Simulation summary

Calculations on the reaction Ru(Me-amd)2(CO)2* → Ru(Me-amd)(CO)2* + Me-amd* on Ru(0001) precovered with 5.0 CH3 per nm² (1.59 nm² cell, Me-amd: N,N'-dimethylacetamidinate) with harmonic transition-state theory on RPBE//rev-vdW-DF2 (remark: DFT didn't follow the whole path; may be too fast, as any rise to the separated fragments isn't counted; the reactant is unbound in this method, so this means little) yield a log10(k1/s⁻¹), forward step, T = 200 °C of 8.0, a log10(k1/s⁻¹), forward step, T = 300 °C of 9.0 and a log10(k1/s⁻¹), forward step, T = 400 °C of 9.6.
With r²SCAN ΔSCF, we obtain for Re_{Mo}-Cl_{S} in molybdenite (molybdenum disulphide) (P63/mmc) (2H polytype, at the measured lattice, charge 0, atom: Cl with 2 Mo at 2.49 Å, 4 S at 2.97 to 3.21 Å and 1 Re at 3.12 Å, part of the defect) (remark: such values missed their lab check, which had only other elements) a Cl 2p core-level shift with respect to Cl_S in the +1 charge state of -1.93 eV, an initial-state component of the Cl 2p XPS chemical shift, referenced to chlorine substituting for sulfur in the +1 charge state of -1.92 eV and a final-state component of the Cl 2p CLS (vs. Cl_S with q = +1) of -0.01 eV.
Calculations on the metathesis reaction WHF5 + SiH4 → WH2F4 + SiH3F in the gas phase with transition-state theory with Eckart tunneling on r²SCAN-D4//ωB97X-D3(BJ) (remark: not checked against measurements) yield a log₁₀[k∞(100 °C)/(cm³ molec⁻¹ s⁻¹)] of -18.1, a log₁₀[k∞(200 °C)/(cm³ molec⁻¹ s⁻¹)] of -17.2, a log₁₀[k∞(300 °C)/(cm³ molec⁻¹ s⁻¹)] of -16.5 and a log₁₀[k∞(400 °C)/(cm³ molec⁻¹ s⁻¹)] of -16.1.
With ωB97X-D3(BJ), we obtain for the pre-reaction complex of the gas-phase protonolysis WOF4 + HN(CH3)2 → WO(N(CH3)2)F3 + HF (in the singlet electronic state) a S_rel (298 K, 1 bar, separated reactants as zero) of -170.9 J/(mol K) and a Σq_Hirshfeld (atoms of reactant 1) of -0.23 e.
With harmonic transition-state theory on optB88-vdW//rev-vdW-DF2, we obtain for the reaction dmap* → CH3N(CH3)CH2C(CH3)O* + H* on Al/Ni-terminated NiAl(110) precovered with 6.4 O per nm² (0.94 nm² cell, dmap: 1-dimethylamino-2-propoxide) (remark: the same calculation in rev-vdW-DF2 missed its lab check on clean surfaces' barriers; the barrier may be too high, as the path starts above the reactants' lowest state; the surface itself rearranges; the search may have missed a lower arrangement of the layer) a log10(k1/s⁻¹), forward step, T = 200 °C of 0.7, a log10(k1/s⁻¹), forward step, T = 300 °C of 3.1 and a log10(k1/s⁻¹), forward step, T = 400 °C of 4.8.
Calculations on the S_{i} defect in WSi2 (tungsten disilicide) (I4/mmm) (S incorporated from H2S with loss of H2, at its preferred site coordinated to 6 Si and 2 W) with PBEsol on rescaled r²SCAN geometries (remark: not checked against measurements) yield a solution energy without ZPE correction of 6.72 eV and a dissolution energy with r2SCAN zero-point correction of 6.67 eV.
With RPBE on r²SCAN geometries, we obtain for the Os_{N} defect in N3Nb4 (I4/mmm) (energetically preferred site among the inequivalent ones) (remark: not checked against measurements) an Os impurity formation energy, referenced to bulk Os and N2 of 7.33 eV.
With PBE0-D3(BJ)/SMD//B3LYP-D4, we obtain for wet-chemical oxidation of the Ge–Ge bond in the germanium model Ge(GeH3)3-GeH3 with aqueous H2SO5 as the oxidant (3 additional explicit water molecules, 1 M preassociated etchant, single-step oxidation) (remark: this method missed its lab check; ωB97M-V's barriers for Ge and SiGe are far above those from measured etch rates) an activation free energy at 25 °C (largest rise from the reactants or any earlier minimum) of 124.6 kJ mol⁻¹ and a log10(k_Eyring/s⁻¹) per bond at 25 °C with 1 mol/L pre-associated etchant of -9.0.
Calculations on an ordered monolayer of the thiol C10H5F17S (R-SH → RS* + H*, R = 1H,1H,2H,2H-perfluorodecyl, H* on a surface anion) on bare tetragonal SrTiO3(001), SrO-ended (Γ = 2.2 molecules nm⁻², 2/cell) with rev-vdW-DF2 (remark: this kind of calculation missed its lab check) yield a SAM thickness (uncoated surface's top atom to molecules' top atom, H atoms excluded) of 10.7 angstrom.
With HSE06, we obtain for Al on Ge's site next to interstitial H in alpha-quartz GeO2 (P3121) (charge +1, spin 1/2, about C1 symmetry, nucleus: Al with 4 O at 1.69 to 1.82 Å, part of the defect, 1.82 Å from the atom with the most spin) (remark: HSE06, which gave the structure, may spread the hole too far; the isotropic part lacks core polarization) a smallest-magnitude principal value of the ²⁷Al hyperfine tensor of -27.3 MHz, an aluminum-27 A-tensor principal value ranked second by magnitude of -30.1 MHz and a principal ²⁷Al hyperfine coupling of largest magnitude of -30.7 MHz.
Calculations on a surface O atom (bonded to H and Si, and to Y of the adsorbate; donating an H bond to O; 0.1 Å below the adsorbate-free surface's top heavy atom) beside the adsorbed product of the step O-H* + YCp3 → O-Y(C5H5)2* + CpH on (101) face of alpha-cristobalite SiO2 carrying 4.9 hydroxyls per square nanometre as single silanols (θ = 0.61 nm⁻²) with r²SCAN on r²SCAN+rVV10 geometries (remark: the product may have lower forms) yield an O Bader charge (ground state) of -1.50 e and a final-state Bader charge of O, including the core-hole charge of -0.90 e.
Calculations on an In atom (bonded to 6 O; 2.61 Å from the defect) at interstitial H (charge +1; as a hydroxyl; nearest metals Zn at 2.4 Å, Zn at 2.4 Å, In at 2.5 Å, In at 2.6 Å and In at 2.7 Å) in a-InGaZnO (In:Ga:Zn = 2:1:3) with r2SCAN (remark: not checked against measurements; a learned potential made the glass; without the cell's charged background, about 0.2 eV higher per unit of positive charge; with the core hole its sign may differ) yield an In 1s XPS binding energy shift (initial-state approximation) referenced to the mean of all In sites in the defect-free film of -0.28 eV and an initial-state contribution to the In 1s binding energy shift, referenced to the same atom with no defect present of 0.11 eV.
Calculations on a (111) superlattice of perovskite SrTiO3 and BaTiO3 (3 and 1 cation planes in turn, stress-free, space group Cm, pseudocubic axes a ≤ b ≤ c, single domain at 0 K and fixed strain) with PBEsol (remark: the same calculation in r2SCAN+rVV10 missed its lab check; functionals disagree over twofold along one direction; the cell is polar, so this may be a frozen ferroelectric's response; its symmetry isn't settled; omits the quantum motion that keeps real SrTiO3 non-polar) yield a static dielectric constant along a of 205 and a b-axis static k value of 205.
With RPBE on r²SCAN geometries, we obtain for Ag impurity in NiSi2 (nickel disilicide) (Fm-3m) (Δμi ≤ 0 and vacancy E_f ≥ 0 as the only bounds on the rich limits, no limits from other compounds) (remark: not checked against measurements) a Ni-rich equilibrium activation enthalpy of interstitial diffusion, with its most stable site as the zero of energy of 4.77 eV and a Si-rich equilibrium activation enthalpy of interstitial diffusion, with its most stable site as the zero of energy of 4.30 eV.
With optB88-vdW//rev-vdW-DF2, we obtain for the reaction cyclo[CCHCH(O)CHCH]* → cyclo[CCCHCH(O)CH]* + H* on Rh(100) (remark: not checked against measurements) a reaction energy relative to isolated adsorbed species, without coadsorbate interactions of 0.16 eV.
Calculations on the reaction Ge-Ge + H2O → Ge-OH + H-Ge of one molecule with one Ge-Ge bond in amorphous GeSe (at the bond with the lowest transition state found) with r²SCAN on r²SCAN+rVV10 geometries (remark: barely checked against measurements; a learned potential made the glass; probably about 0.2 eV too low, to judge by coupled cluster on molecules) yield a barrier to reaction from the molecule's energetically most favourable state beside the bond of 0.49 eV.